r2SCAN meta-GGA run on SrAg2GaF8 [P2/m] finished: hole effective density of states (Nv) at room temperature = 3.5e+20 cm⁻³, separation of the two highest valence bands in the VBM spin channel = 0.25 eV, absolute energy difference between the majority- and minority-spin VBMs = 0.27 eV
r2SCAN meta-GGA run on Gd3NbO7 [Cmcm] finished: hole effective density of states (Nv) at room temperature = 3.9e+19 cm⁻³, separation of the two highest valence bands in the VBM spin channel = 0.07 eV, absolute energy difference between the majority- and minority-spin VBMs = 0.35 eV